{"formula": "symmetric tilt grain boundary (10-11)[1-210] in hexagonal close-packed ruthenium", "case": "loading along the GB normal at 0 K, no Poisson relaxation, 28-site bicrystal cell, narrowest dimension 2.7 Å, GB separation 14 Å, cutoff 450 eV, strain from clean bicrystal length L_0, σ > 0 in tension", "xc": "PBEsol", "remark": "not fully relaxed", "σ_n at ε = 13.5% [GPa]": 29.0, "σ_n at ε = 15% [GPa]": 29.2}
{"formula": "WC", "sg": "P-6m2", "case": "randomly placed F atoms on C sites, defect-to-lattice-site ratio 11.8:100, corresponding to 24% of the carbon positions", "xc": "PBEsol", "remark": "many defects may have changed form on relaxing", "r.m.s. atomic displacement √⟨u²⟩ relative to the lattice sites [angstrom]": 0.30, "maximum principal strain across cells, referenced to the volume-matched perfect crystal, with an uncertainty of up to 2 percentage points [%]": 2.6}
{"formula": "SiH2I2 on the GaN(0001) surface with 3/4 ML NH2 and 1/4 ML NH3 on the top Ga atoms", "case": "adsorbed as the whole molecule, 0.95 per square nanometre", "xc": "r²SCAN+rVV10", "remark": "the slab has an unscreened polarization field", "shortest nonbonded distance from I of the adsorbed species to H of the substrate surface [angstrom]": 3.20, "largest change in iodine-silicon bond length on adsorption [angstrom]": 0.012, "largest change in silicon-hydrogen bond length on adsorption [angstrom]": 0.001}
{"formula": "tetragonal (P42/nmc) Hf0.25Zr0.75O2:Al with Al at a cation-site fraction of 6.25% and compensating V_O at an O-site fraction of 1.56%", "case": "zero external stress, random alloy modelled by one Zr23Hf7Al2O63 SQS", "xc": "HSE06", "remark": "not checked against measurements", "calculated band-gap energy (counting any defect levels) [eV]": 5.51}
{"formula": "bare Rh(111)", "case": "band of the rock of CH3 bonded to C (mixed with the twist of CH2 bonded to C and two Rh; the 3rd highest in wavenumber of 3 such; one mode per cell) at the reacting site before the step Et* + H* → C2H6 (earlier: C2H6 dissociates at a bond to H), 1.0 nm² cell", "xc": "rev-vdW-DF2", "remark": "such values missed their lab check in r2SCAN+rVV10", "harmonic vibrational frequency [cm⁻¹]": 856}
{"formula": "low-density a-InGaZnO4 (ρ = 5.53 g/cm³)", "case": "In atom (bonded to 5 O; 3.21 Å from the defect) at an O vacancy holding one H (charge -1; as H on metal; the missing O was bonded to 1 Ga and 2 Zn; nearest metals Zn at 1.2 Å, Zn at 1.8 Å, Ga at 1.9 Å, Zn at 3.3 Å and Ga at 3.8 Å)", "xc": "HSE06 on r²SCAN geometries", "remark": "such values missed their lab check, which had only other elements; a learned potential made the glass; it may ionize in a larger cell; metals trap two of the electrons, and in HSE06 such forms are almost never as stable as charge +1; the sign means little, as η is near 1", "¹¹⁵In NMR quadrupolar coupling parameter C_Q [MHz]": 194}
{"formula": "WO3", "sg": "P21/c", "case": "rhodium-on-tungsten substitution (Rh(W))", "xc": "r²SCAN with HSE06 band edges", "remark": "less sure for a partly filled d or f shell; the host's gap is unsure", "(3+/1+) transition level above the valence band [eV]": 0.74, "(3+/1+) transition level below the conduction band [eV]": 2.37, "(1+/0) donor level above the valence band [eV]": 0.87, "(1+/0) donor level below the conduction band [eV]": 2.24, "(0/1-) acceptor level above the valence band [eV]": 1.30, "(0/1-) acceptor level below the conduction band [eV]": 1.81}
{"formula": "gas-phase conversion of NiCl2 to Ni(SiCl3)Cl via silylation by Si2Cl6 with release of SiCl4", "xc": "r²SCAN-D4//ωB97X-D3(BJ)", "remark": "not checked against measurements; spin-contaminated", "enthalpy of activation at 298 K (singlet pathway, from separated reactants) [kJ/mol]": 58.4}
{"formula": "H-covered Ge(110)", "case": "reaction GaCH3(g) + H* → GaH(CH3)* (insertion in a surface bond) at a surface Ge atom, 1.36 nm² cell", "xc": "r²SCAN+rVV10", "zero-point correction to E_a from the adsorbed state [eV]": 0.01, "ZPE correction to the apparent activation barrier, measured from the separated reactants [eV]": 0.03, "zero-point energy correction to the adsorption energy before reaction [eV]": 0.02, "zero-point correction to ΔE_rxn, from the separated reactants to the product [eV]": 0.08}
{"formula": "Si2N2O", "sg": "Cmc21", "case": "nitrogen-boron pair (N(O)–B(Si)), charge +1, spin 1/2, about C1 symmetry, nucleus: N with 1 N at 1.53 Å and 3 Si at 1.77 to 1.83 Å, 1.53 Å from the atom with the most spin", "xc": "HSE06", "isotropic ¹⁴N hfcc [MHz]": -2.38, "axial part b of the ¹⁴N hyperfine interaction (A∥ = a_iso + 2b) [MHz]": 3.74, "¹⁴N quadrupole coupling constant e²qQ/h [MHz]": 3.68, "asymmetry parameter η": 0.47, "Voronoi spin population of the atom [electrons]": 0.048, "atomic p spin population ρ_p (PAW sphere) [electrons]": 0.023}
{"formula": "monolayer GaInSe3 in the α-In2Se3 structure with atomic sequence Se–Ga–Se–In–Se from bottom to top", "case": "polar form with its fourfold metal at the bottom, uniform polarization reversal at fixed lattice, starting from fourfold metal below and sixfold above, s = path length over all atoms", "xc": "r²SCAN+rVV10", "remark": "not checked against measurements", "electrostatic potential difference at s = 4.48 Å (top vacuum minus bottom vacuum) [V]": 1.15}
{"formula": "amorphous Ga-Zn oxide (Ga:Zn = 1:5)", "case": "Zn atom (bonded to 4 O and 1 H; to 4 O without the defect; 1.76 Å from the defect) at an O vacancy with one H 2.3 Å away (charge -1; as H on metal; the missing O was bonded to 2 Ga and 1 Zn; the metals nearest to the vacant site are Ga at 1.6 Å, Ga at 1.8 Å, Zn at 2.5 Å, Zn at 2.9 Å and Zn at 3.3 Å)", "xc": "r2SCAN", "remark": "not checked against measurements; a learned potential made the glass; metals trap two of the electrons, and in HSE06 such forms are almost never as stable as charge +1; without the cell's charged background, about 0.2 eV higher per unit of positive charge; with the core hole its sign may differ", "initial-state contribution to the Zn 1s binding energy shift from the average over Zn atoms in the defect-free film [eV]": 0.06, "initial-state contribution to the Zn 1s binding energy shift, referenced to the same atom with no defect present [eV]": 0.17}
{"formula": "α-quartz SiO2(10-10) with 7.6 vicinal silanols per nm²", "case": "band of the symmetric Si-C stretch of CH3 bonded to Si (mixed with the symmetric Si-O stretch of O bonded to two Si; one mode per cell) at the reacting site after the step O-H* + SiMe3(NMe2) → O-SiMe3* + HNMe2, 1.3 nm² cell", "xc": "HSE06-D3(BJ)", "remark": "such values missed their lab check in r2SCAN+rVV10; the product may have lower forms; less sure, as it couples to atoms that were held", "harmonic vibrational frequency [cm⁻¹]": 602}
{"formula": "Si", "case": "zinc-tellurium pair (Zn(Si)–Te(Si)), most stable geometry for each charge state", "xc": "DD-r²SCAN", "lowest principal value of the force dipole tensor at defect charge q = 0 (positive when it dilates the crystal) [eV]": 7.4, "middle principal value of the elastic dipole tensor P_ij at q = 0 (positive = expands the crystal) [eV]": 8.9, "largest principal value of the elastic dipole tensor in charge state 0 (positive for lattice expansion) [eV]": 8.9}
{"formula": "Cu", "sg": "Fm-3m", "case": "randomly placed Rh atoms on Cu sites, 2.9 for every 100 atomic sites of the perfect crystal", "xc": "PBEsol", "electronic density of states at the Fermi energy, N(E_F) [states/(eV atom)]": 0.31}
{"formula": "MgZn7Se8", "sg": "F-43m", "case": "molybdenum-on-zinc substitution (Mo(Zn)), atomically ordered alloy, substitution at the 4b Wyckoff site, 4 neighbouring Se atoms, average site–Se distance 2.47 Å", "xc": "HSE06", "d_NN(Mo–Se) at q = -1 [angstrom]": 2.62, "Mo dopant offset from the lattice site at q = -1 [angstrom]": 0.11}